Simulation summary

BaNi3Au2 (P6/mmm, #191); r2SCAN meta-GGA (remark: metallic, and in good metals electrons carry most of the heat); B/G 2.25; P-wave velocity V_P 3.84 km/s; v_t 2.03 km/s; Debye-averaged speed of sound 2.27 km/s; θ_Debye 258 K; minimal lattice thermal conductivity (k_min) 0.64 W/m·K
AgCd2GaSe2S2 (Cm); r2SCAN+rVV10; B/G 3.44; P-wave velocity V_P 3.71 km/s; v_t 1.70 km/s; Debye-averaged speed of sound 1.91 km/s; θ_Debye 196 K; minimal lattice thermal conductivity (k_min) 0.47 W/m·K